Calculated properties

Compound  Symmetry  Functional  Formation energy [eV atom⁻¹]
VIr  Cmcm  OFR2  -0.56